As1 Au1 Sr1 in P6_3/mmc, Se_As, 1 in 8 by HSE06 -> calculated electronic gap between occupied and empty levels 0.000 eV
Ca1 O4 Sb1 in P-1, Cl_O (site 2 of 4), 1 in 16 by PBEsol -> calculated electronic gap between occupied and empty levels 0.190 eV